{"compound": "shorted capacitor of tetragonal (P42/nmc) Hf0.5Zr0.5O2 (100) between O-ended IrO2(100) electrodes", "system": "8 cation planes thick, ordered alloy, clamped to the polar phase's lattice, pseudocubic indices, fourfold axis in the plane along the polar phase's long axis, rutile IrO2 strained to fit the film, abrupt single-domain model", "method": "PBEsol on r2SCAN+rVV10 geometries", "remark": "not checked against measurements; an electrode reconstructed; the reference film became distorted at an interface", "relative energy (same capacitor with a polar film = 0) [meV per formula unit]": -16, "interface and electrostatic-field part of the energy difference from the polar capacitor [J/m²]": -0.73}